| crystal | space group | method | volume per atom [Å^3/atom] |
|---|---|---|---|
| NaLaRu4As4 | P4mm | r2SCAN meta-GGA | 18.0 |
| ScCo2Pt | Pm | r2SCAN meta-GGA | 14.2 |